DFT results

- ZrGeSb [I4/mmm], (101) surface: r2SCAN+rVV10 surface energy 1.34 J/m²
- CuGaS2–CuInS2 mixed crystal with 38% CuInS2 and Zn impurities at a density of 10^20.7 cm⁻³ (growth conditions: 950 °C, anion share 1, copper share 1): VASP (PBEsol with hybrid band edges) log10 of the holes per cm³ 17.31, log10 of the solubility per cm³ 21.28, supersaturation -0.147 eV